DFT results

Cr4Se8Zr (P-3m1) by r²SCAN -> net magnetic moment 0.89 μB per atom
MgPb3Se3Te (Pmm2) by N12 (remark: doubtful: the gap is so narrow that the bands may be inverted) -> hole mass (harmonic mean over directions) 0.106 m_e
Ga2O6SiZn (P-6m2), at 2 GPa by r²SCAN+D3(BJ) -> change in volume -1.742 %
Hf3SSe3Te2 (P3m1) by rev-vdW-DF2 -> calculated band gap 0.00 eV